DFT results

MgO (space group Fm-3m), Ti on Mg's site next to a vacancy of Mg, in its lowest form at each charge by HSE06 (remark: not checked against measurements) → relaxation volume in charge state 0 0.9 Å³, min. slope of formation energy vs. (001) biaxial tensile strain across orientational variants of the defect, charge 0 -23 meV/%, biaxial strain coefficient of the defect formation energy ((001) plane, tensile positive), highest value over all orientations, charge state 0 9 meV/%, dE_f/dε for uniaxial stress ∥ [110] (ε > 0 in tension, q = 0, min. over orientations) -11 meV/%, strain derivative of the defect formation energy for uniaxial stress along [110] (tensile strain positive), charge state 0, maximum over defect orientations 13 meV/%
rutile tin dioxide (space group P42/mnm), Rh-on-Sn substitution, global-minimum configuration found for each charge state by DD-r²SCAN (remark: not checked against measurements) → relaxation volume at charge +1, Fermi level at the top of the valence band -5.8 Å³, relaxation volume of the defect with charge +1, electron chemical potential at the CBM 2.8 Å³
baddeleyite (zirconia), Si-Nb pair (Si_Zr–Nb_Zr), global-minimum configuration found for each charge state by DD-r²SCAN (remark: not checked against measurements) → relaxation volume in charge state 0 0.5 Å³
monoclinic hafnium oxide (space group P21/c), Y-Lu pair (Y_Hf–Lu_Hf), global-minimum configuration found for each charge state by HSE06 (remark: the pair may not be bound; not checked against measurements) → relaxation volume at charge -2, Fermi level at the top of the valence band 13.2 Å³, relaxation volume of the defect with charge -2, electron chemical potential at the CBM 13.1 Å³, slope of defect formation energy vs. (001) biaxial tensile strain, charge state -2, Fermi level at VBM -284 meV/%, slope of defect formation energy vs. tensile strain, uniaxial stress along [100], charge -2, Fermi level at the valence band edge -149 meV/%
aluminum arsenide, Te-Si pair (Te_As–Si_Al), global-minimum configuration found for each charge state by r2SCAN (remark: not checked against measurements) → relaxation volume in charge state 0 8.3 Å³, slope of the defect formation energy versus biaxial strain in the (001) plane (tensile positive) for charge state 0 -41 meV/%, dE_f/dε for uniaxial stress ∥ [110] (ε > 0 in tension, q = 0, min. over orientations) -37 meV/%, strain derivative of the defect formation energy for uniaxial stress along [110] (tensile strain positive), charge state 0, maximum over defect orientations -4 meV/%
cubic BAs (space group F-43m), Be on B's site next to C on As's site, in its lowest form at each charge by HSE06 (remark: not checked against measurements) → relaxation volume in charge state 0 -9.7 Å³, slope of the defect formation energy versus biaxial strain in the (001) plane (tensile positive) for charge state 0 134 meV/%, dE_f/dε for uniaxial stress ∥ [110] (ε > 0 in tension, q = 0, min. over orientations) 47 meV/%, strain derivative of the defect formation energy for uniaxial stress along [110] (tensile strain positive), charge state 0, maximum over defect orientations 84 meV/%
silicon, Sn-Se pair (Sn_Si–Se_Si), global-minimum configuration found for each charge state by HSE06 → relaxation volume in charge state 0 14.7 Å³, slope of the defect formation energy versus biaxial strain in the (001) plane (tensile positive) for charge state 0 -113 meV/%, dE_f/dε for uniaxial stress ∥ [110] (ε > 0 in tension, q = 0, min. over orientations) -70 meV/%, strain derivative of the defect formation energy for uniaxial stress along [110] (tensile strain positive), charge state 0, maximum over defect orientations -36 meV/%
HZO (space group Pc), W-Ga pair (W_Hf–Ga_Hf), alloy with ordered site occupancies, energetically preferred defect structure taken separately for each charge by HSE06 (remark: not checked against measurements) → relaxation volume in charge state 0 -5.2 Å³
aluminum nitride, Zr-S pair (Zr_Al–S_N), global-minimum configuration found for each charge state by r2SCAN (remark: not checked against measurements) → relaxation volume in charge state 0 22.4 Å³, slope of the defect formation energy versus biaxial strain in the (001) plane (tensile positive) for charge state 0 -475 meV/%, strain derivative of the defect formation energy under uniaxial tension along [100], charge state 0 -170 meV/%
ZrSiO4 (space group I41/amd), N on O's site next to a vacancy of O, in the lowest form on its migration path by HSE06 (remark: a rival form or path lies close; not checked against measurements) → relaxation volume at charge -1, Fermi level at the top of the valence band -0.3 Å³, relaxation volume of the defect with charge -1, electron chemical potential at the CBM -4.7 Å³
gallium nitride, vacancy-Cd pair (V_N–Cd_Ga), global-minimum configuration found for each charge state by DD-r²SCAN (remark: not checked against measurements) → relaxation volume at charge +2, Fermi level at the top of the valence band 14.7 Å³, relaxation volume of the defect with charge +2, electron chemical potential at the CBM 26.7 Å³, slope of defect formation energy vs. (001) biaxial tensile strain, charge state +2, Fermi level at VBM -340 meV/%, minimum ∂E_form/∂ε over orientations, uniaxial tension along [100] with lateral relaxation, charge state +2, Fermi level at E_v -147 meV/%, strain coefficient of the formation energy (tension positive) for uniaxial loading along [100] with free lateral relaxation, most positive over orientations, charge +2, Fermi level at E_V -98 meV/%
α-quartz silica, C-C pair (C_O–C_O), global-minimum configuration found for each charge state by HSE06 (remark: depends on the cell's size; not checked against measurements) → relaxation volume in charge state 0 -22.2 Å³, slope of the defect formation energy versus biaxial strain in the (001) plane (tensile positive) for charge state 0 104 meV/%, dE_f/dε for uniaxial stress ∥ [100] (ε > 0 in tension, q = 0, min. over orientations) -19 meV/%, strain derivative of the defect formation energy for uniaxial stress along [100] (tensile strain positive), charge state 0, maximum over defect orientations 106 meV/%
zinc-blende GaP (space group F-43m), Zr on Ga's site, in its lowest form at each charge by r2SCAN (remark: not checked against measurements) → relaxation volume at charge +1, Fermi level at the top of the valence band 14.3 Å³, relaxation volume of the defect with charge +1, electron chemical potential at the CBM 11.2 Å³, slope of defect formation energy vs. (001) biaxial tensile strain, charge state +1, Fermi level at VBM -90 meV/%, slope of defect formation energy vs. tensile strain, uniaxial stress along [110], charge +1, Fermi level at the valence band edge -44 meV/%
β-gallium oxide, Li-Be pair (Li_Ga–Be_Ga), global-minimum configuration found for each charge state by r2SCAN (remark: not checked against measurements) → relaxation volume at charge -1, Fermi level at the top of the valence band 0.0 Å³, relaxation volume of the defect with charge -1, electron chemical potential at the CBM -7.2 Å³, slope of defect formation energy vs. (001) biaxial tensile strain, charge state -1, Fermi level at VBM 2 meV/%, slope of defect formation energy vs. tensile strain, uniaxial stress along [100], charge -1, Fermi level at the valence band edge 11 meV/%
α-quartz GeO2 (space group P3121), interstitial S, in the lowest form on its migration path by r2SCAN (remark: a rival form or path lies close; not checked against measurements) → relaxation volume at charge +2, Fermi level at the top of the valence band 18.9 Å³, relaxation volume of the defect with charge +2, electron chemical potential at the CBM 32.3 Å³
zinc-blende InP (space group F-43m), interstitial N, in the lowest form on its migration path by PBEsol (remark: a rival form or path lies close; the same calculation in r2SCAN missed its lab check) → relaxation volume at charge +1, Fermi level at the top of the valence band 14.9 Å³, relaxation volume of the defect with charge +1, electron chemical potential at the CBM 27.8 Å³